Compound	Symmetry	Functional	Remark	Result
Eu₂SiS₄ (europium(II) thiosilicate)	P2₁/m	r²SCAN	has imaginary modes	lowest phonon frequency ω_min (imaginary shown as negative) -41 1/cm; frequency of the highest phonon mode 564 1/cm; frequency of the uppermost LO branch as q → 0 564 1/cm
KIn5S8	C2/m	r²SCAN	has imaginary modes	lowest phonon frequency ω_min (imaginary shown as negative) -48 1/cm; frequency of the highest phonon mode 368 1/cm; frequency of the uppermost LO branch as q → 0 368 1/cm
Sb₂S₃ (antimony(III) sulfide)	P2₁/m	r²SCAN+rVV10	has imaginary modes	lowest phonon frequency ω_min (imaginary shown as negative) -101 1/cm; frequency of the highest phonon mode 342 1/cm; frequency of the uppermost LO branch as q → 0 341 1/cm
Sr₂MnTaO₆	C2/m	r²SCAN+U	has imaginary modes	lowest phonon frequency ω_min (imaginary shown as negative) -55 1/cm; frequency of the highest phonon mode 837 1/cm
SrSn(SO₄)₂	P3̄	r²SCAN	has imaginary modes	lowest phonon frequency ω_min (imaginary shown as negative) -83 1/cm; frequency of the highest phonon mode 1208 1/cm; frequency of the uppermost LO branch as q → 0 1208 1/cm
Pt₂B	P6₃/mmc	r²SCAN	has imaginary modes	lowest phonon frequency ω_min (imaginary shown as negative) -11 1/cm; frequency of the highest phonon mode 560 1/cm
TlY(SO₄)₂	P3̄m1	r²SCAN	has imaginary modes	lowest phonon frequency ω_min (imaginary shown as negative) -57 1/cm; frequency of the highest phonon mode 1282 1/cm
SnTaF₇	P2₁/m	r²SCAN+rVV10	has imaginary modes	lowest phonon frequency ω_min (imaginary shown as negative) -38 1/cm; frequency of the highest phonon mode 684 1/cm; frequency of the uppermost LO branch as q → 0 684 1/cm